- monoclinic ZrO2 [P21/c], Pd on Zr's site, charge -3, spin 1/2, about C1 symmetry, nucleus: Zr with 7 O at 1.96 to 2.31 Å, 3.69 Å from the atom with the most spin: DFT-HSE06 (remark: hardly checked against measurements for such a metal; the isotropic part lacks core polarization) b(⁹¹Zr) (axial hf coupling, A∥ = a + 2b) 0.50 MHz